First-principles data

Within DFT-PBE, Ga3P2As in #9 ((001) in-plane biaxial strain of -3%) is found to have an average volume per atom of 21.1 Å³/atom.